[r²SCAN] monoclinic BiCdS2I [C2/m]: effective mass of electrons = 0.34 m_e
[PBEsol] (001)-oriented B1 InN surface, 7.0 Å film: WF = 4.33 eV
[PBEsol] (11-20)-oriented trigonal Al2GaP3 surface [P3m1], 7.7 Å film: computed Eg^dir = 1.451 eV
[PBE] (110)-oriented CrB-type NiZr surface, 9.4 Å film: avg. NN distance rNN = 2.593 angstrom, distance between the top and bottom atomic planes of the slab = 8.112 angstrom, shortest nearest-neighbor distance = 2.546 angstrom